Simulation summary

At the MS2 level, Zr4CoNi3Si4 [Pm] shows a V/N of 14.6 Å³ per atom.

According to PET-MAD-S 1.6 (machine-learned potential), AlB2GaN4 [P3m1, no. 156] (under biaxial strain of -4.5% in the (0001) plane) has a V/N of 7.7 Å³ per atom.